{"compound": "KBiF4", "space_group": "P4/mmm", "system": "(101) face", "method": "r2SCAN meta-GGA", "ionization energy [eV]": 7.18}
{"compound": "alpha-Ga4GeO8", "system": "(20-1) face", "method": "r2SCAN meta-GGA", "ionization energy [eV]": 8.18}
{"compound": "NASICON-type AgHf2(PO4)3", "system": "(01-12) face", "method": "r2SCAN meta-GGA", "ionization energy [eV]": 7.09}
{"compound": "M-fergusonite lutetium orthoniobate", "system": "(010) face", "method": "r2SCAN meta-GGA", "ionization energy [eV]": 7.90}